Relaxed structures from a DFT study of V on Si's site at the Si core of the 90° Shockley partial in SiC (F-43m)

They can include metastable forms and reference structures, such as a clean host or a free molecule. Learned potentials proposed many of the starting structures, and made any amorphous part.

The defect in the dipole's cell (C288Si287V, charge +2, net moment 1 μB), relaxed in r2SCAN:
576
Lattice="15.0888 -15.1411 0.0158 16.9147 15.1411 -0.0209 0 0 12.3218" pbc="T T T"
C 15.708 -12.92 0.013
C 12.054 -10.418 0.013
C 17.391 -10.383 0.012
Si 13.832 -9.777 0.012
C 8.446 -7.885 0.019
C 13.824 -7.884 0.008
C 19.135 -7.855 0.007
Si 10.246 -7.253 0.007
Si 15.606 -7.249 0.007
Si 20.906 -7.242 0.006
C 15.646 -5.361 0.004
C 20.929 -5.374 0.007
Si 22.704 -4.781 0.023
Si 6.654 -4.668 0.008
Si 17.433 -4.727 0.002
C 22.756 -2.897 0.023
C 27.853 -2.919 0.008
C 6.643 -2.714 0.001
Si 2.899 -2.192 0.013
C 2.638 -0.295 0.034
Si 0.803 0.334 0.005
Si 5.846 0.542 -0.001
C 16.254 2.21 -0.006
C 27.268 2.155 0.007
Si 29.04 2.828 -0.004
C 12.826 4.725 0.001
C 18.145 4.737 -0.001
C 23.546 4.683 0.029
Si 25.35 5.325 0.006
Si 14.605 5.359 -0.001
Si 19.947 5.36 0.004
C 9.337 7.234 0
C 14.627 7.242 0.005
C 19.975 7.267 0.003
Si 11.104 7.848 0.019
Si 16.397 7.883 -0.001
Si 21.77 7.899 0.008
C 11.085 9.71 0.047
C 16.372 9.775 -0.004
C 21.768 9.825 -0.002
Si 12.832 10.352 0.005
Si 18.138 10.411 -0.006
C 18.054 12.307 -0.012
Si 14.477 12.906 -0.016
Si 23.539 2.755 0.065
Si 24.527 -2.323 0.171
C 25.06 -0.5 0.608
C 26.595 -0.495 1.318
C 13.054 -12.936 1.549
C 20.02 -10.332 1.548
C 16.491 -7.878 1.548
C 21.775 -7.874 1.543
Si 12.931 -7.259 1.55
Si 18.259 -7.237 1.548
C 12.97 -5.357 1.547
C 18.293 -5.361 1.543
Si 9.387 -4.697 1.53
Si 14.776 -4.731 1.544
Si 20.069 -4.744 1.546
C 20.151 -2.863 1.538
C 9.445 -2.779 1.501
C 14.878 -2.839 1.541
Si 11.324 -2.181 1.525
Si 16.695 -2.203 1.535
C 22.17 -0.379 1.487
C 11.565 -0.295 1.506
C 16.918 -0.318 1.518
Si 13.405 0.329 1.518
Si 18.75 0.314 1.494
Si 30.175 0.313 1.514
C 13.595 2.209 1.53
C 18.946 2.202 1.524
C 3.246 2.261 1.543
C 8.378 2.293 1.54
Si 15.394 2.845 1.531
Si 20.786 2.806 1.531
Si 10.147 2.885 1.534
C 15.476 4.731 1.538
C 20.84 4.712 1.542
C 26.243 4.663 1.541
C 10.194 4.752 1.538
Si 6.694 5.419 1.522
Si 11.968 5.36 1.543
Si 17.264 5.368 1.538
C 17.291 7.262 1.54
Si 13.743 7.865 1.546
Si 19.076 7.896 1.54
C 13.718 9.744 1.548
C 19.061 9.802 1.536
Si 15.468 10.393 1.536
Si 20.846 10.44 1.536
C 15.384 12.281 1.525
Si 17.121 12.931 1.525
C 16.902 14.825 1.522
Si 14.807 -12.288 1.554
C 14.737 -10.403 1.552
Si 11.13 -9.811 1.555
Si 16.498 -9.759 1.553
C 11.133 -7.894 1.551
Si 23.548 -7.288 1.551
Si 7.548 -7.241 1.56
C 23.546 -5.444 1.559
C 7.564 -5.299 1.552
Si 25.296 -4.838 1.625
C 3.877 -2.78 1.553
Si 21.927 -2.268 1.552
Si 26.971 -2.331 1.555
Si 5.685 -2.161 1.559
C 5.527 -0.242 1.603
V 7.972 0.344 1.613
Si 3.418 0.407 1.558
Si 26.266 2.723 1.553
Si 4.95 2.967 1.554
Si 22.65 5.326 1.567
C 11.981 7.227 1.555
C 22.67 7.255 1.551
C 25.269 -2.996 1.715
C 24.381 2.107 1.657
Si 23.919 0.232 1.868
C 29.288 -0.337 3.014
Si 21.336 0.271 3.015
Si 27.403 0.263 2.964
C 15.714 -12.92 3.094
Si 17.447 -12.261 3.114
C 12.051 -10.426 3.092
C 17.391 -10.388 3.096
Si 13.83 -9.782 3.091
Si 19.138 -9.731 3.1
C 8.444 -7.889 3.099
C 13.825 -7.889 3.088
C 19.129 -7.871 3.09
Si 15.607 -7.252 3.088
Si 20.894 -7.259 3.086
Si 10.242 -7.249 3.091
C 15.648 -5.364 3.083
C 20.905 -5.408 3.086
C 10.268 -5.324 3.086
Si 22.673 -4.84 3.092
Si 6.662 -4.665 3.101
Si 12.089 -4.714 3.086
Si 17.433 -4.728 3.082
C 22.679 -3.016 3.088
C 27.857 -2.904 3.102
C 12.167 -2.809 3.087
C 17.535 -2.843 3.075
C 6.666 -2.687 3.104
Si 2.896 -2.197 3.089
Si 8.6 -2.167 3.069
Si 14.019 -2.198 3.08
Si 19.326 -2.218 3.074
C 2.667 -0.297 3.087
C 9.075 -0.301 3.1
C 14.229 -0.311 3.07
C 19.538 -0.332 3.051
Si 0.823 0.335 3.072
Si 16.069 0.325 3.062
Si 10.825 0.367 3.07
C 10.985 2.236 3.071
C 16.258 2.211 3.067
C 21.65 2.158 3.094
C 27.243 2.161 3.066
C 5.793 2.386 3.101
Si 18.07 2.841 3.067
Si 29.03 2.817 3.063
Si 12.769 2.855 3.075
Si 7.549 2.985 3.065
C 12.832 4.731 3.083
C 18.148 4.736 3.075
C 23.542 4.68 3.129
C 7.565 4.822 3.069
Si 25.349 5.321 3.088
Si 9.338 5.4 3.076
Si 14.609 5.362 3.08
Si 19.949 5.357 3.081
C 9.338 7.25 3.082
C 14.628 7.244 3.084
C 19.976 7.266 3.08
Si 11.108 7.846 3.101
Si 16.397 7.883 3.08
Si 21.772 7.899 3.087
C 11.095 9.697 3.128
C 16.371 9.774 3.076
C 21.772 9.83 3.079
Si 12.832 10.357 3.094
Si 18.136 10.41 3.074
C 18.052 12.306 3.063
Si 14.473 12.915 3.057
Si 5.977 0.564 3.232
Si 23.528 2.755 3.185
Si 24.36 -2.346 3.267
C 23.844 -0.512 3.731
C 22.302 -0.499 4.402
Si 8.197 0.533 4.424
C 26.738 -0.382 4.548
C 13.039 -12.94 4.625
Si 14.802 -12.296 4.635
C 14.733 -10.409 4.633
C 20.02 -10.342 4.647
Si 11.148 -9.789 4.633
Si 16.495 -9.763 4.637
C 11.144 -7.884 4.628
C 16.488 -7.881 4.63
C 21.775 -7.864 4.629
Si 12.937 -7.254 4.626
Si 23.548 -7.276 4.639
Si 7.545 -7.246 4.641
Si 18.255 -7.24 4.629
C 12.977 -5.356 4.62
C 18.288 -5.367 4.625
C 23.548 -5.425 4.644
C 7.557 -5.311 4.64
Si 20.062 -4.757 4.624
Si 9.376 -4.693 4.636
Si 14.779 -4.729 4.62
C 20.137 -2.886 4.618
C 3.828 -2.823 4.627
C 9.414 -2.757 4.649
C 14.885 -2.839 4.613
Si 21.909 -2.324 4.61
Si 26.966 -2.273 4.632
Si 5.598 -2.162 4.637
Si 11.309 -2.16 4.646
Si 16.697 -2.201 4.613
C 16.913 -0.315 4.601
Si 13.424 0.339 4.63
Si 18.728 0.319 4.592
Si 30.158 0.31 4.571
C 3.247 2.241 4.635
C 13.62 2.219 4.613
C 18.934 2.207 4.61
C 8.415 2.344 4.596
Si 15.411 2.848 4.611
Si 20.766 2.819 4.618
Si 26.336 2.803 4.639
Si 10.191 2.92 4.612
C 15.484 4.735 4.618
C 20.832 4.721 4.625
C 26.278 4.707 4.624
C 10.206 4.774 4.614
Si 22.642 5.336 4.649
Si 6.688 5.427 4.616
Si 11.981 5.375 4.627
Si 17.269 5.366 4.617
C 11.987 7.237 4.638
C 17.29 7.258 4.619
C 22.664 7.257 4.632
Si 13.75 7.869 4.627
Si 19.071 7.886 4.621
C 13.723 9.743 4.627
C 19.046 9.785 4.615
Si 15.47 10.397 4.616
Si 20.824 10.418 4.618
C 15.384 12.289 4.602
Si 17.125 12.932 4.603
C 16.911 14.826 4.586
Si 25.306 -4.824 4.683
C 25.284 -2.973 4.739
C 5.215 -0.276 4.684
C 11.568 -0.272 4.662
Si 3.435 0.357 4.655
C 24.554 2.141 4.742
Si 4.955 2.944 4.659
Si 24.989 0.258 4.954
C 7.79 -0.294 6.029
Si 21.507 0.262 6.045
Si 8.33 -2.16 6.122
Si 19.337 -2.214 6.149
C 14.288 -0.314 6.145
C 19.622 -0.333 6.095
C 29.372 -0.34 6.127
Si 16.086 0.326 6.141
Si 27.57 0.262 6.082
C 21.681 2.16 6.136
Si 7.573 2.965 6.143
C 7.569 4.808 6.145
C 18.046 12.302 6.148
Si 14.48 12.907 6.144
C 15.708 -12.924 6.176
Si 17.446 -12.272 6.187
C 12.054 -10.421 6.174
C 17.39 -10.39 6.177
Si 13.832 -9.779 6.173
Si 19.137 -9.724 6.179
C 8.445 -7.888 6.181
C 13.825 -7.885 6.168
C 19.134 -7.857 6.171
Si 10.245 -7.255 6.169
Si 15.607 -7.249 6.168
Si 20.903 -7.237 6.169
C 15.648 -5.36 6.163
C 20.929 -5.37 6.169
C 10.281 -5.342 6.158
Si 22.704 -4.779 6.183
Si 6.607 -4.708 6.178
Si 12.099 -4.724 6.159
Si 17.434 -4.724 6.162
C 22.757 -2.896 6.183
C 27.855 -2.916 6.168
C 6.535 -2.809 6.176
C 12.202 -2.83 6.151
C 17.538 -2.837 6.155
Si 2.888 -2.198 6.178
Si 14.04 -2.198 6.153
C 2.646 -0.304 6.195
Si 0.821 0.328 6.168
Si 6.044 0.377 6.222
C 16.266 2.213 6.152
C 27.268 2.155 6.167
C 5.864 2.267 6.166
C 11.063 2.35 6.153
Si 18.071 2.845 6.151
Si 23.539 2.754 6.226
Si 29.041 2.826 6.157
Si 12.82 2.902 6.157
C 18.147 4.736 6.159
C 23.545 4.681 6.19
C 12.862 4.765 6.165
Si 25.349 5.323 6.168
Si 9.34 5.401 6.155
Si 14.627 5.38 6.162
Si 19.945 5.354 6.165
C 9.339 7.249 6.16
C 14.637 7.257 6.166
C 19.967 7.255 6.163
Si 11.107 7.857 6.181
Si 16.402 7.889 6.161
Si 21.756 7.882 6.17
C 11.087 9.717 6.208
C 16.371 9.777 6.157
C 21.737 9.789 6.16
Si 12.834 10.356 6.166
Si 18.135 10.409 6.156
Si 24.528 -2.322 6.331
Si 10.916 0.504 6.27
C 25.061 -0.499 6.769
Si 8.816 0.52 7.342
C 26.596 -0.494 7.478
C 9.424 -2.744 7.616
C 22.168 -0.378 7.647
C 8.441 2.328 7.646
C 13.052 -12.937 7.71
Si 14.807 -12.292 7.715
C 14.736 -10.405 7.713
C 20.025 -10.358 7.705
Si 11.13 -9.813 7.715
Si 16.497 -9.76 7.713
C 11.135 -7.898 7.709
C 16.49 -7.877 7.708
C 21.773 -7.869 7.705
Si 12.933 -7.261 7.707
Si 23.547 -7.284 7.714
Si 7.547 -7.24 7.723
Si 18.257 -7.234 7.708
C 12.975 -5.361 7.701
C 18.292 -5.358 7.704
C 23.545 -5.44 7.721
C 7.558 -5.301 7.712
Si 9.379 -4.679 7.674
Si 14.778 -4.729 7.702
Si 20.068 -4.743 7.708
C 20.15 -2.861 7.699
C 3.838 -2.812 7.722
C 14.886 -2.837 7.697
Si 21.926 -2.268 7.713
Si 26.972 -2.33 7.716
Si 11.352 -2.162 7.673
Si 16.7 -2.199 7.694
Si 5.62 -2.15 7.739
C 11.756 -0.304 7.713
C 16.928 -0.313 7.678
Si 13.502 0.328 7.7
Si 18.755 0.316 7.655
Si 30.179 0.312 7.674
Si 3.487 0.354 7.738
C 3.257 2.236 7.705
C 13.637 2.219 7.696
C 18.949 2.203 7.687
Si 26.265 2.723 7.714
Si 20.787 2.806 7.693
Si 4.973 2.917 7.695
Si 15.418 2.852 7.697
Si 10.197 2.956 7.687
C 15.489 4.738 7.701
C 20.841 4.711 7.704
C 26.242 4.662 7.702
C 10.214 4.8 7.701
Si 22.65 5.325 7.729
Si 6.688 5.423 7.682
Si 11.988 5.386 7.704
Si 17.271 5.37 7.7
C 11.989 7.245 7.717
C 17.291 7.261 7.702
C 22.668 7.252 7.712
Si 13.75 7.875 7.708
Si 19.072 7.89 7.702
C 13.721 9.751 7.71
C 19.049 9.79 7.699
Si 15.47 10.396 7.699
Si 20.828 10.427 7.7
C 15.384 12.282 7.687
Si 17.121 12.93 7.688
C 16.905 14.822 7.681
Si 25.297 -4.835 7.787
C 5.342 -0.256 7.805
C 24.38 2.107 7.818
C 25.269 -2.993 7.877
Si 23.918 0.232 8.029
C 9.11 -0.277 9.026
Si 27.404 0.263 9.125
Si 19.137 -9.735 9.243
C 13.824 -7.888 9.248
C 19.128 -7.872 9.246
Si 15.606 -7.25 9.247
Si 20.894 -7.261 9.247
Si 10.243 -7.247 9.244
C 15.647 -5.362 9.243
C 20.905 -5.408 9.248
C 10.273 -5.323 9.226
Si 12.095 -4.72 9.238
Si 17.432 -4.726 9.243
C 22.678 -3.016 9.25
C 12.187 -2.822 9.232
C 17.534 -2.841 9.238
Si 14.037 -2.197 9.237
Si 19.326 -2.217 9.237
Si 8.624 -2.112 9.185
C 19.538 -0.33 9.215
C 29.288 -0.337 9.174
Si 0.823 0.329 9.236
Si 10.88 0.34 9.21
Si 16.098 0.325 9.238
Si 21.336 0.271 9.178
C 11.001 2.233 9.216
C 16.268 2.213 9.237
C 27.243 2.161 9.227
C 5.825 2.35 9.245
Si 18.076 2.843 9.233
Si 29.029 2.816 9.224
Si 12.779 2.855 9.23
Si 7.57 2.97 9.187
C 12.839 4.733 9.241
C 18.151 4.737 9.239
C 7.572 4.814 9.212
Si 25.35 5.322 9.249
Si 9.339 5.408 9.235
Si 14.613 5.363 9.24
Si 19.952 5.359 9.243
C 14.629 7.245 9.245
C 9.338 7.256 9.245
C 19.978 7.268 9.242
Si 16.398 7.883 9.242
Si 21.774 7.903 9.248
C 16.369 9.772 9.239
C 21.774 9.834 9.239
Si 18.133 10.407 9.237
C 18.044 12.3 9.231
Si 14.473 12.916 9.219
C 15.711 -12.923 9.254
Si 17.449 -12.27 9.253
C 12.05 -10.426 9.253
C 17.389 -10.392 9.252
Si 13.829 -9.782 9.251
C 8.445 -7.888 9.259
Si 22.673 -4.84 9.254
Si 6.665 -4.645 9.257
C 27.857 -2.903 9.264
C 6.668 -2.663 9.257
Si 2.885 -2.199 9.256
C 2.638 -0.304 9.257
C 14.289 -0.312 9.256
C 21.651 2.159 9.257
Si 23.528 2.756 9.347
C 23.543 4.681 9.291
Si 11.109 7.849 9.263
C 11.096 9.7 9.291
Si 12.832 10.358 9.256
Si 24.36 -2.346 9.429
Si 6.059 0.508 9.39
C 23.844 -0.512 9.892
Si 8.203 0.509 10.426
C 22.302 -0.499 10.564
C 26.738 -0.382 10.71
Si 30.153 0.31 10.734
C 8.406 2.336 10.717
Si 10.164 2.904 10.746
C 16.9 14.826 10.749
C 13.038 -12.94 10.786
Si 14.8 -12.294 10.79
C 14.732 -10.407 10.793
C 20.019 -10.334 10.791
Si 11.148 -9.787 10.793
Si 16.495 -9.761 10.79
C 11.143 -7.88 10.787
C 16.487 -7.88 10.789
C 21.778 -7.874 10.79
Si 12.937 -7.253 10.787
Si 23.549 -7.279 10.802
Si 7.549 -7.239 10.8
Si 18.255 -7.241 10.786
C 12.976 -5.357 10.78
C 18.287 -5.367 10.785
C 23.547 -5.427 10.807
C 7.569 -5.299 10.792
Si 20.062 -4.758 10.785
Si 25.305 -4.825 10.845
Si 9.391 -4.694 10.775
Si 14.778 -4.73 10.783
C 20.136 -2.886 10.781
C 3.848 -2.812 10.794
C 9.461 -2.781 10.754
C 14.885 -2.841 10.779
Si 21.909 -2.325 10.771
Si 26.965 -2.273 10.794
Si 11.332 -2.187 10.777
Si 16.698 -2.201 10.779
Si 5.628 -2.142 10.801
C 11.579 -0.301 10.798
C 16.922 -0.316 10.78
Si 13.425 0.329 10.788
Si 18.732 0.319 10.762
Si 3.41 0.361 10.801
C 3.246 2.245 10.785
C 13.602 2.21 10.779
C 18.936 2.208 10.777
Si 15.401 2.845 10.776
Si 20.767 2.821 10.782
Si 26.337 2.803 10.8
Si 4.949 2.962 10.758
C 15.479 4.731 10.781
C 20.835 4.724 10.788
C 26.278 4.708 10.785
C 10.204 4.763 10.768
Si 22.644 5.34 10.812
Si 6.696 5.412 10.763
Si 11.973 5.366 10.782
Si 17.266 5.365 10.78
C 11.985 7.23 10.799
C 17.29 7.258 10.781
C 22.668 7.264 10.793
Si 13.747 7.864 10.787
Si 19.074 7.89 10.782
C 13.722 9.739 10.789
C 19.054 9.79 10.777
Si 15.468 10.395 10.778
Si 20.834 10.43 10.777
C 15.382 12.287 10.766
Si 17.121 12.931 10.766
C 25.283 -2.974 10.901
C 5.201 -0.269 10.856
C 24.555 2.141 10.903
Si 24.989 0.258 11.115
C 8.669 -0.229 12.137
Si 21.509 0.262 12.208
Si 27.568 0.262 12.244
Si 17.441 -12.258 12.33
Si 19.137 -9.717 12.329
C 10.28 -5.34 12.318
Si 12.098 -4.727 12.322
C 12.195 -2.832 12.317
C 17.538 -2.84 12.319
Si 14.032 -2.205 12.319
Si 19.337 -2.216 12.312
Si 8.527 -2.143 12.272
C 14.254 -0.319 12.318
C 19.625 -0.334 12.261
C 29.368 -0.341 12.29
Si 16.069 0.323 12.311
Si 10.711 0.387 12.303
C 10.953 2.241 12.303
C 21.683 2.16 12.298
C 5.811 2.347 12.315
Si 12.752 2.849 12.314
Si 18.065 2.845 12.314
Si 7.578 2.926 12.286
C 7.57 4.782 12.305
Si 9.339 5.381 12.312
